{"compound": "monoclinic Ti2La2O7", "method": "r2SCAN, of the electrons alone, at long wavelengths", "refr. index": 2.274, "double refraction": 0.111}
{"compound": "GaInZnSe4", "space_group": "I-4, #82", "method": "r2SCAN, of the electrons alone, at long wavelengths", "refr. index": 2.610, "double refraction": 0.033}
{"compound": "Na2TaNbO6", "space_group": "P21/c", "method": "r2SCAN, of the electrons alone, at long wavelengths", "refr. index": 2.268, "double refraction": 0.020}
{"compound": "thortveitite (Sc2Si2O7)", "space_group": "C2/m, #12", "method": "r2SCAN, of the electrons alone, at long wavelengths", "refr. index": 1.826, "double refraction": 0.077, "experimental value": "refractive index = 1.809 (thortveitite, single crystal, at 589 nm, greatest principal value)"}
{"compound": "AgC4N3", "space_group": "R-3c, #167", "method": "r2SCAN, of the electrons alone, at long wavelengths", "refr. index": 1.914, "double refraction": 0.391}
{"compound": "AlLi3F6", "space_group": "C2/m, #12", "method": "r2SCAN, of the electrons alone, at long wavelengths", "refr. index": 1.385, "double refraction": 0.009, "experimental value": "AlLi3F6 (Pna21): refractive index = 1.3714"}
{"compound": "Bi2PbS4", "space_group": "R-3m, #166", "method": "PBEsol, of the electrons alone, at long wavelengths", "refr. index": 3.635, "double refraction": 0.919}
{"compound": "VScO4", "space_group": "P-43m, #215", "method": "r2SCAN, of the electrons alone, at long wavelengths", "refr. index": 2.113, "double refraction": 0.000}
{"compound": "W2TaKO9", "space_group": "Cm, #8", "method": "r2SCAN, of the electrons alone, at long wavelengths", "refr. index": 2.127, "double refraction": 0.097}
{"compound": "V2SrTl4O8", "space_group": "I4_1/a, #88", "method": "r2SCAN, of the electrons alone, at long wavelengths", "refr. index": 2.155, "double refraction": 0.013}
{"compound": "MoLu2O6", "space_group": "C2/c, #15", "method": "r2SCAN, of the electrons alone, at long wavelengths", "refr. index": 2.144, "double refraction": 0.088}
{"compound": "InPrO3 perovskite", "method": "r2SCAN, of the electrons alone, at long wavelengths", "refr. index": 2.106, "double refraction": 0.050}
{"compound": "ZrF4", "space_group": "C2/c, #15", "method": "r2SCAN, of the electrons alone, at long wavelengths", "refr. index": 1.646, "double refraction": 0.056, "experimental value": "refractive index = 1.59 (monoclinic, at 589 nm, single value)"}
{"compound": "HfKF5", "space_group": "P-1, #2", "method": "r2SCAN, of the electrons alone, at long wavelengths", "refr. index": 1.448, "double refraction": 0.025}
{"compound": "NbGa3Ra3Si2O14", "space_group": "P1, #1", "method": "r2SCAN, of the electrons alone, at long wavelengths", "refr. index": 1.850, "double refraction": 0.051}
{"compound": "TaO(PO4)", "space_group": "P41", "method": "r2SCAN, of the electrons alone, at long wavelengths", "refr. index": 1.892, "double refraction": 0.178}